Calculated properties

Ca3InAs3 (space group Pnma)
functional: r²SCAN+rVV10
density: 4.27 g/cm³
energy above competing phases: -13 meV/atom
cohesive energy: 3.83 eV/atom